DFT results

According to r²SCAN, hexagonal Ta2ZrB6 (space group P63/mmc, no. 194) has a formation energy of -0.8 eV per atom.